crystal, case, theory, average distance between the defect C atom and 3 neighboring C atoms [Å], average distance between the defect O atom and 3 neighboring Si atoms [Å], total magnetic moment (spin contribution) [Bohr magnetons]
4H-silicon carbide, "oxygen substitutional on carbon complexed with a carbon antisite on the silicon site, 4H polytype, charge +1, Cs symmetry", DFT-r2SCAN, 1.576, 1.836, 1